Calculated properties

CrVB2 (Amm2), pressurized to 10 GPa; r2SCAN (remark: without LO-TO splitting); highest optical phonon frequency at Γ: 843 cm⁻¹
In4AsPBi2 (I-4), +0.75% biaxial strain in the (001) plane; PBEsol (remark: without LO-TO splitting); highest optical phonon frequency at Γ: 289 cm⁻¹
Ba2CsO6At (R-3); LAK (remark: doubtful: it includes the strain energy of another functional's geometry); enthalpy of formation: -1.9 eV/atom
Co3IrSi4 (R3); r2SCAN+rVV10 (remark: doubtful: it includes the strain energy of another functional's geometry); enthalpy of formation: -0.5 eV/atom
Cs6H4IBr (C2/m); AM05; me*: 0.50 m0
PdV2 (P4/nmm), pressurized to 2 GPa; r2SCAN-L; computed band-gap energy: 0.0 eV
NbVW (P-3m1); HSE06 (remark: without LO-TO splitting); highest optical phonon frequency at Γ: 279 cm⁻¹
tetragonal double perovskite WZnSr2O6; HISS+SOC; computed band-gap energy: 5.4 eV